Simulation summary

r2SCAN predicts that a Si substitutional on O (Si_{O}) in HfZrO4 [P-1] (an ordered alloy, on the 2i site with 1 Hf + 2 Zr + 1 O neighbours at a mean 2.20 Å) has a Si off-site displacement, q = +6 of 1.61 Å.